Computed values

When orthorhombic PtSrTl2 in Cmcm, no. 63 is calculated with r²SCAN, the magnetic moment per atom is 0.00 μB per atom.

We ran r²SCAN+rVV10 on SnI2 in Pnma and found that its magnetic moment per atom is 0.00 μB per atom.

When tetragonal H3Li3Pd in P4/mmm, no. 123 is calculated with PBEsol, the magnetic moment per atom is 0.00 μB per atom.

When Ta2CoSi2 in P4/mbm is calculated with PBE, the magnetic moment per atom is 0.00 μB per atom.

When rhombohedral ordered Na0.5Li2.5Sn in R3m, no. 160 is calculated with PBEsol, the magnetic moment per atom is 0.00 μB per atom.

When orthorhombic FNbO2 in Cmmm, no. 65 is calculated with r²SCAN, the magnetic moment per atom is 0.00 μB per atom.

We ran PBEsol on orthorhombic H2Pd2Pt in Pbam, no. 55 and found that its magnetic moment per atom is 0.00 μB per atom.

When cubic Br6Rb2S in Fm-3m, no. 225 is calculated with r²SCAN+rVV10, the magnetic moment per atom is 0.00 μB per atom.

We ran r²SCAN on rhombohedral CsN3 in R-3m, no. 166 and found that its magnetic moment per atom is 0.00 μB per atom.

We ran r²SCAN on LiZrPt2 in P4/mmm and found that its magnetic moment per atom is 0.00 μB per atom.

When CsBrF6 in R-3 is calculated with r²SCAN+rVV10, the magnetic moment per atom is 0.00 μB per atom.

We ran r²SCAN+rVV10 on monoclinic Br6Pb4Se in Cm, no. 8 and found that its magnetic moment per atom is 0.00 μB per atom.